DFT results

gas-phase dissociative electron attachment e⁻ + InH(OtBu) → InH + OtBu⁻ / ωB97M-V//ωB97X-D3(BJ) (remark: not checked against measurements) / thermochemical threshold energy at 0 K: 0.12 eV
the gas-phase ion-pair formation e⁻ + Ti(NMe2)2(OH)2 → Ti(NMe2)(OH)2⁺ + NMe2⁻ + e⁻ / B2GP-PLYP-D3(BJ)//ωB97X-D3(BJ) (remark: not checked against measurements) / thermochemical threshold energy at 0 K: 9.13 eV
reaction TeCl(NCO)(g) + e⁻ → Te(NCO)⁻(g) + Cl(g) / r2SCAN-D4//ωB97X-D3(BJ) (remark: not checked against measurements) / thermochemical threshold energy at 0 K: 0.23 eV
gas-phase dissociative ionization e⁻ + SiH(NsBu2) → SiH + NsBu2⁺ (rearranged) + 2 e⁻ / B2GP-PLYP-D3(BJ)//ωB97X-D3(BJ) (remark: not checked against measurements) / thermochemical threshold energy at 0 K: 8.48 eV
appearance of H⁺ from gaseous CH2CN under electron impact (co-products: CHCN + 2 e⁻), parent molecule: cyanomethyl radical / PBE0-D3(BJ)//ωB97X-D3(BJ) (remark: not checked against measurements) / thermochemical threshold energy at 0 K: 17.90 eV
dissociative ionization of gas-phase AlH2(SiH3) by electron impact to give AlH(SiH3)⁺ + H + 2e⁻ / ωB97M-V//ωB97X-D3(BJ) (remark: not checked against measurements) / thermochemical threshold energy at 0 K: 10.02 eV
dissociative ionization of gas-phase GaH2 by electron impact to give GaH⁺ + H + 2e⁻ / CCSD(T)//ωB97X-D3(BJ) (remark: not checked against measurements) / thermochemical threshold energy at 0 K: 10.13 eV
the gas-phase dissociative electron attachment e⁻ + InF2(OH) → InF(OH)⁻ + F / PBE0-D3(BJ)//ωB97X-D3(BJ) (remark: not checked against measurements) / thermochemical threshold energy at 0 K: 1.60 eV
gas-phase dissociative ionization e⁻ + tBuCHO → (CH3)2CCHO + CH3⁺ + 2 e⁻, parent molecule: 2,2-dimethylpropanal / CCSD(T)//ωB97X-D3(BJ) / thermochemical threshold energy at 0 K: 13.05 eV
dissociative ionization of gaseous RuI2(CO)2 by electron impact to give RuI2(CO) + CO⁺ + 2 e⁻ / CCSD(T)//ωB97X-D3(BJ) (remark: not checked against measurements) / thermochemical threshold energy at 0 K: 15.79 eV
the gas-phase dissociative ionization e⁻ + SnF2Cl2 → SnFCl2 + F⁺ + 2 e⁻ / PBE0-D3(BJ)//ωB97X-D3(BJ) (remark: not checked against measurements) / thermochemical threshold energy at 0 K: 21.85 eV
capture of a free electron by vapor-phase RhH(CO)3 with dissociation to RhH(CO)2⁻ + CO / PBE0-D3(BJ)//ωB97X-D3(BJ) (remark: not checked against measurements) / thermochemical threshold energy at 0 K: 0.33 eV
gas-phase dissociative ionization e⁻ + Si(NMe2)(OMe)3 → Si(OMe)3 + NMe2⁺ + 2 e⁻ / ωB97M-V//ωB97X-D3(BJ) (remark: not checked against measurements; a ground state's spin is unsure; the ion is taken intact, though it has a lower isomer) / thermochemical threshold energy at 0 K: 13.28 eV
the gas-phase ion-pair formation e⁻ + GeFI → GeF⁺ + I⁻ + e⁻ / CCSD(T)//ωB97X-D3(BJ) (remark: not checked against measurements) / thermochemical threshold energy at 0 K: 7.36 eV
appearance of H⁺ from gaseous GaH2F under electron impact (co-products: GaHF + 2 e⁻) / PBE0-D3(BJ)//ωB97X-D3(BJ) (remark: not checked against measurements) / thermochemical threshold energy at 0 K: 16.82 eV
appearance of H⁺ from gaseous CHClBr2 under electron impact (co-products: CClBr2 + 2 e⁻) / PBE0-D3(BJ)//ωB97X-D3(BJ) / thermochemical threshold energy at 0 K: 17.40 eV